First-principles data

r2SCAN predicts that Ca2PN3 [Cmc21] has a volume of 14 Å³ per atom.
the RPA on the volume (on PBEsol's orbitals) gives half-Heusler CoTiSb [F-43m] a volume by the RPA of 16.88 Å³ per atom.
r2SCAN+U predicts that MnAs2O7 [P21] (remark: the magnetic order is undecided) has a largest atomic moment of 2.60 μB, a magnetisation of 0.00 T and a lead of parallel spins over the best other order of -3 meV per magnetic atom.
HSE06 gives L-SbOF [Pnma] a calculated band gap of 4.2 eV.
r2SCAN+rVV10 predicts that MoCuI4 [Pmc21] has a largest atomic moment of 2.11 μB, a magnetisation of 0.00 T and a lead of parallel spins over the best other order of -173 meV per magnetic atom.
LDA, by a search for non-collinear orders gives AlMn3C [Pm-3m] a net moment with spins free to turn of 5.03 μB per formula unit.
PBE gives MnCo2S4 [Imma] a density of 4.71 g/cm³, an energy above competing phases of 23 meV/atom, a cohesive energy of 4.24 eV/atom and a states at Fermi level of 0.60 per eV per atom.
r2SCAN+rVV10 gives ordered La2SnI0.5Cl1.5 [P3m1] a formation energy of -1.8 eV per atom.